[r2SCAN] monoclinic Rb2TlAgS2 in C2: average volume per atom = 34 Å3/atom